First-principles data

## triclinic CaAuF5 (No. 2)
hybrid DFT (HSE06) results
remark: without LO-TO splitting
top zone-centre optical mode: 626 cm-1